Simulation summary

At the r²SCAN on a learned potential's geometries level, one additional C atom incorporated in an amorphous TaN matrix (average over simulation cells) (remark: a learned potential made the glass; too high, as those sites weren't relaxed in DFT) shows a median site energy of the other sites relative to the most stable site of 3.94 eV.

At the r²SCAN on a learned potential's geometries level, one additional O atom incorporated in an amorphous Ta39Al14N47 matrix (average over simulation cells) (remark: a learned potential made the glass; too high, as those sites weren't relaxed in DFT) shows a median site energy of the other sites relative to the most stable site of 2.35 eV.

According to r²SCAN on a learned potential's geometries, one additional N atom incorporated in an amorphous TiN matrix (average over simulation cells) (remark: a learned potential made the glass; too high, as those sites weren't relaxed in DFT) has a median site energy of the other sites relative to the most stable site of 3.81 eV.